Computed values

Within r²SCAN, Ca10(PO4)6Se (P-3) is found to have an incompressibility of 89 GPa.